(100)-oriented Co2P2Zr surface (space group I4/mmm), slab thickness = 7.3 Å by DFT-r2SCAN (remark: doubtful: it includes the strain energy of another functional's geometry) -> surface energy per unit area 2.12 J/m^2
(001)-oriented ordered Na0.8Li0.2I surface (space group Immm), slab thickness = 11.2 Å by DFT-r2SCAN -> surface energy per unit area 0.25 J/m^2
(001)-oriented AuCrPd3 surface (space group C2/c), slab thickness = 4.5 Å by DFT-r2SCAN (remark: not the ground state; doubtful: it includes the strain energy of another functional's geometry) -> surface energy per unit area 1.34 J/m^2
(100)-oriented CrB-type GeY surface (space group Cmcm), slab thickness = 8.5 Å by PBEsol+D3(BJ) -> surface energy per unit area 2.16 J/m^2
(100)-oriented Ag2GeMgS4 surface (space group I-4), slab thickness = 8.5 Å by PET-OMat-S (machine-learned potential) -> surface energy per unit area 0.51 J/m^2
CaPt3Si (space group I4mm), (100) surface, 6.0 Å film by DFT-HSE06 -> surface energy per unit area 1.43 J/m^2
(010)-oriented Cd3Hg2S4Te surface (space group Imm2), slab thickness = 8.5 Å by DFT-PBEsol -> surface energy per unit area 0.29 J/m^2
BaTeS3 (space group Pnma), (001) surface, 22.0 Å film by DFT-HSE06 -> surface energy per unit area 0.24 J/m^2
Sc2TiZn3 (space group P4/mmm), (101) surface, 12.3 Å film by DFT-PBEsol -> surface energy per unit area 1.83 J/m^2
(11-20)-oriented Mo4Ta2W3 surface (space group P-3m1), slab thickness = 4.5 Å by EAM (force field) -> surface energy per unit area 2.29 J/m^2
(110)-oriented Ba5Bi5Ga2 surface (space group C2/m), slab thickness = 4.5 Å by PET-OMAD-S (machine-learned potential) -> surface energy per unit area 0.49 J/m^2
(001)-oriented CoHfSi2 surface (space group Cmcm), slab thickness = 13.6 Å by DFT-PBEsol -> surface energy per unit area 1.82 J/m^2
NbIr8 (space group I4/mmm), (110) surface, 5.8 Å film by PET-OMAD-S (machine-learned potential) -> surface energy per unit area 2.80 J/m^2
(11-20)-oriented Cd2Mg2S3Te surface (space group R3m), slab thickness = 10.5 Å by DFT-HSE06 -> surface energy per unit area 0.36 J/m^2
(010)-oriented InN6Sc2Y3 surface (space group Cmmm), slab thickness = 21.3 Å by DFT-HSE06 -> surface energy per unit area 1.07 J/m^2
(100)-oriented Ir2LaSbSn surface (space group P4/nmm), slab thickness = 4.4 Å by DFT-r2SCAN -> surface energy per unit area 0.88 J/m^2
(001)-oriented ordered KTe0.5Se1.5 surface (space group P21/c), slab thickness = 12.5 Å by GAM (remark: doubtful: it includes the strain energy of another functional's geometry) -> surface energy per unit area 0.12 J/m^2
(11-20)-oriented PbSe2Sr surface (space group R-3m), slab thickness = 6.5 Å by DFT-HSE06 -> surface energy per unit area 0.67 J/m^2
(110)-oriented FeMoV2 surface (space group Fm-3m), slab thickness = 4.1 Å by HISS+SOC (remark: doubtful: it includes the strain energy of another functional's geometry) -> surface energy per unit area 3.27 J/m^2
(110)-oriented O4TaY surface (space group Pmn21), slab thickness = 9.7 Å by DFT-HSE06 (remark: doubtful: the cells may differ in a second way, such as a distortion that only some of them made, so their differences needn't come from the stated change) -> surface energy per unit area 0.57 J/m^2
(110)-oriented AlRu2Si surface (space group P4/mmm), slab thickness = 8.3 Å by DFT-r2SCAN -> surface energy per unit area 2.27 J/m^2
(11-20)-oriented Ir2Rh7 surface (space group P-31m), slab thickness = 4.6 Å by DFT-r2SCAN -> surface energy per unit area 2.65 J/m^2
V5Se4 (space group I4/m), (101) surface, 12.3 Å film by DFT-HSE06 (remark: doubtful: it includes the strain energy of another functional's geometry) -> surface energy per unit area 1.18 J/m^2
TiVN (space group P3m1), (11-20) surface, 8.7 Å film by DFT-r2SCAN (remark: doubtful) -> surface energy per unit area 2.88 J/m^2